Calculations on Mg2O4Zr (Imma) with r²SCAN yield a calculated maximum gap around the Fermi energy of 4.436 eV and a calculated E_gap (HOMO-LUMO) of 4.436 eV. With GGA-PBEsol, we obtain for Vac_Cu^{0} (site 6 of 6) in Ag7AlCu6 (Pm) (simulation box of 28 atoms) an average outward displacement of the defect's nearest neighbors of -0.012 Å and a largest host-atom relaxation distance of 0.121 Å. Calculations on the (010) facet of aluminum oxide (Pbcn) (4.8 Å thin film) with GGA-PBEsol yield an IP of 6.27 eV. With r²SCAN, we obtain for the (100) surface of GaSb (I-4m2) (10.9 Å film) an electron work function of 4.53 eV. Measurements on GaSb (F-43m) find a work function of 4 eV (single crystal, (100) face, p-type). Calculations on a sheet of H4MgCdO4 (C2/m) (2 layers) with HSE06@PBE yield a calculated band gap of 4.10 eV. With GGA-PBEsol, we obtain for Ca4HfTe12Zr3 (P-1) an average nearest-neighbor distance around Zr (CN = 6) of 2.869 Å. Calculations on the (010) facet of C2NbTa (C2/m) (6.3 Å thin film) with GGA-PBEsol yield an electron work function of 4.18 eV. With PBE+D3(BJ), we obtain for an isolated sheet of BiSbTe3 (R3m) (2L) a hole effective mass (harmonic mean over directions) of 0.234 m_0. Calculations on a thin (100)-oriented layer of AsGa2InP2 (about 8 Å thick, orientation given in the ordered crystal's axes, with nitrogen in place of the outermost arsenic) with LDA yield an electron affinity of 4.42 eV. Calculations on Vac_Si^{0} (site 3 of 6) in C4MoSi3 (Cm) (vs. pure elements, 32 atoms/cell) with r²SCAN (remark: doubtful: it includes the strain energy of another functional's geometry) yield a formation energy of 5.43 eV. Calculations on Li_Al^{0} in lithium aluminum bromide (Cmmm) (simulation box of 48 atoms) with HSE yield a calculated maximum gap around the Fermi energy of 3.612 eV, a calculated E_gap (HOMO-LUMO) of 0.131 eV, a cell spin magnetic moment of 0.000 μB and a maximum atom-resolved spin moment of 0.001 μB. With r²SCAN, we obtain for TaW7N8 (Pm) a D(E) averaged from about 0.4 eV below to about 0.4 eV above EF of 0.460 states/eV per atom.